DFT results

formula & system & method & remark & average bond length d of NH with 2 cation neighbors on the higher-vacuum-level side [angstrom] & average Bader charge q(NH) at sites with 2 nearest-neighbour cations on the face of higher vacuum level [e] & ⟨d$_{M}$–O⟩ for μ_2-O at the higher-E$_{vac}$ surface [angstrom] & average net Bader charge of O with 2 cation neighbors at the face with the higher E$_{vac}$ [e] & ⟨d$_{M}$–O⟩ for μ_3-O at the higher-E$_{vac}$ surface [angstrom] & average net Bader charge of O with 3 cation neighbors at the face with the higher E$_{vac}$ [e] \\
\hline
a free-standing (010) film of 6 cation layers cut from polar orthorhombic (Pca21) Hf0.5Zr0.5O2 & polar axis c, Hf and Zr in alternate planes, with 1 × (O replaced by NH) on each face per 27 Å² cell & r²SCAN+rVV10 & not checked against measurements; sensitive to the arrangement of H & 2.14 & -1.17 & 2.03 & -1.28 & 2.11 & -1.34 \\